First-principles data

Formula	Case	Theory	Remark	Shortest C-Si distance [Å]	Mean Bader charge of the C solute atoms [e]	Mean Voronoi volume of the C solute atoms [Å³]
C at the asymmetric 104° grain boundary (2 -3 5)/(-1 0 -1) in MnP-type NiSi	lowest arrangement found, 3.16 solute atoms per nm²	r2SCAN	the solute changed the boundary's structure; a lower structure may exist; may depend on the cell's size	1.84	-1.62	9.4